crystal, space group, case, theory, remark, result
Sn3SiO8, Immm, "Va(Sn) (q = 0) (site 1 of 2), 36-atom supercell", DFT (r2SCAN), -, total spin magnetic moment of the cell 4 μB; maximum site-projected spin moment 0.596 μB
Ca9Sn3O2, P-3m1, "neutral Sn vacancy (site 2 of 2), 28-atom cell", hybrid DFT (HSE06), -, total spin magnetic moment of the cell 2 μB; maximum site-projected spin moment 0.061 μB
Mn2Ca2O2SSe, P1, "Va(Se) (q = 0), 32-atom supercell", r2SCAN+rVV10, -, total spin magnetic moment of the cell 0.000 μB; maximum site-projected spin moment 4.040 μB
Cu5Ni7, Pmm2, "Al(Ni) (site 3 of 5), 1/21 substitution", DFT (PBEsol), doubtful: two programs disagree under PBEsol, total spin magnetic moment of the cell 5.396 μB
Al2Sc3YN6, P2/m, "Va(Sc) (q = 0) (site 2 of 2), 24-atom supercell", DFT (PBEsol), doubtful, total spin magnetic moment of the cell 0.252 μB; maximum site-projected spin moment 0.030 μB
AgScRb2F6, R-3, "Va(Rb) (q = 0), 40-atom supercell", DFT (PBEsol), -, total spin magnetic moment of the cell 1 μB; maximum site-projected spin moment 0.183 μB
ZrCl2I2, P2/c, "Va(Cl) (q = 0), 30-atom supercell", DFT (LDA), -, total spin magnetic moment of the cell 1 μB; maximum site-projected spin moment 0.545 μB
scheelite-type yttrium orthovanadate, -, "Te(Y), 1/4 substitution", r2SCAN+D3(BJ)-ATM, -, total spin magnetic moment of the cell 1 μB; maximum site-projected spin moment 0.759 μB
wurtzite-stannite Cu2MgSiS4, -, "Pt(Cu), dopant: Pt, 6.25%", DFT (r2SCAN), -, total spin magnetic moment of the cell 1 μB; maximum site-projected spin moment 0.334 μB
HfS3 (hafnium trisulfide), P21/m, "Na(Hf), 1/8 substitution", vdW-DF-C09, "doubtful: the moment doesn't fit the electron count, so bands are partly filled on this k-mesh", total spin magnetic moment of the cell 0.778 μB; maximum site-projected spin moment 0.175 μB
RhInNa2O4, P2/m, "Mg(Na) (site 1 of 2), 1/8 substitution", DFT (r2SCAN), -, total spin magnetic moment of the cell 1 μB; maximum site-projected spin moment 0.720 μB
V2SnO6, P-31m, "neutral V vacancy, 27-atom cell", hybrid DFT (HSE06), -, total spin magnetic moment of the cell 1 μB; maximum site-projected spin moment 0.547 μB
Bi2SrO4, C2/m, "Rh(Bi) (site 2 of 2), 1/8 substitution", rVV10, -, total spin magnetic moment of the cell 2 μB; maximum site-projected spin moment 1.027 μB
Pb4S2SeTe, P4mm, "Sb(Te), 1/4 substitution", BEEF-vdW, "doubtful: the moment doesn't fit the electron count, so bands are partly filled on this k-mesh", total spin magnetic moment of the cell 0.557 μB; maximum site-projected spin moment 0.080 μB
Sc2BaO4, I41/amd, "Br(O), 1/16 substitution", DFT (PBEsol), "doubtful: the moment doesn't fit the electron count, so bands are partly filled on this k-mesh", total spin magnetic moment of the cell 0.501 μB; maximum site-projected spin moment 0.092 μB
Na2SiTeO6, R3, "Si(Te) (q = 0), 40-atom supercell", DFT (r2SCAN), -, total spin magnetic moment of the cell 2 μB; maximum site-projected spin moment 0.481 μB
Sr4SnO6, R-3c, "Sb substituting for Sn, 1 in 4", DFT (PBEsol), -, total spin magnetic moment of the cell 0.926 μB; maximum site-projected spin moment 0.164 μB
Ba5Ta4O15, P-3m1, "Nb substituting for Ba (site 1 of 3), 1 in 5", DFT (LDA), -, total spin magnetic moment of the cell 1 μB; maximum site-projected spin moment 0.734 μB
Ag3PSe4, P-43n, "Mo(P), 1/4 substitution", DFT (r2SCAN), -, total spin magnetic moment of the cell 1 μB; maximum site-projected spin moment 0.824 μB
Ca3AsP2, P-62m, "N(i) (q = 0), 36-atom supercell", optPBE-vdW, "doubtful: the moment doesn't fit the electron count, so bands are partly filled on this k-mesh", total spin magnetic moment of the cell 0.749 μB; maximum site-projected spin moment 0.130 μB
KScTl2I6, R3, "neutral Cu interstitial, 30-atom cell", optB88-vdW, -, total spin magnetic moment of the cell 1 μB; maximum site-projected spin moment 0.308 μB
CaSr3F8, I4/mmm, "F(i) (q = 0), 48-atom supercell", LMBJ, -, total spin magnetic moment of the cell 1 μB; maximum site-projected spin moment 0.859 μB
LiNiSO4F, P-1, "neutral Ni vacancy (site 2 of 2), 32-atom cell", DFT (r2SCAN), -, total spin magnetic moment of the cell 4 μB; maximum site-projected spin moment 2.019 μB
TiPdSi, Pnma, "Mn substituting for Ti, 12.5% Mn", DFT (r2SCAN), "doubtful: the moment doesn't fit the electron count, so bands are partly filled on this k-mesh", total spin magnetic moment of the cell 3.253 μB; maximum site-projected spin moment 3.903 μB
SiO2 (silicon dioxide), Im-3m, "B(Si), 1/8 substitution", DFT (LDA), -, total spin magnetic moment of the cell 1 μB; maximum site-projected spin moment 0.183 μB
ZnCd7S8, Amm2, "P(S) (site 1 of 6), 1/16 substitution", DFT (r2SCAN), doubtful, total spin magnetic moment of the cell 0.333 μB; maximum site-projected spin moment 0.130 μB
MgAl2O4, Cmcm, "P substituting for Mg, 10% P", DFT (PBEsol), -, total spin magnetic moment of the cell 1 μB; maximum site-projected spin moment 0.270 μB
BaSi4O9, P-6c2, "Cu substituting for Si (6-fold site), 1 in 8", DFT (r2SCAN), -, total spin magnetic moment of the cell 1 μB; maximum site-projected spin moment 0.805 μB
FeVO4, I-4m2, "Cl substituting for O, 1 in 16", DFT (r2SCAN), "doubtful: the moment doesn't fit the electron count, so bands are partly filled on this k-mesh", total spin magnetic moment of the cell 0.778 μB; maximum site-projected spin moment 3.763 μB
CuGdOSe, P4/nmm, "I(Se), 1/8 substitution", vdW-DF2, doubtful, total spin magnetic moment of the cell 55.22 μB; maximum site-projected spin moment 6.689 μB
RuNa4H6, R-3c, "Mn(Ru), 1/4 substitution", DFT (r2SCAN), -, total spin magnetic moment of the cell 1 μB; maximum site-projected spin moment 0.966 μB
Li2MnSiO4 (lithium manganese orthosilicate), Pmn21, "Fe(Mn), 1/4 substitution", AM05, -, total spin magnetic moment of the cell 19 μB; maximum site-projected spin moment 3.908 μB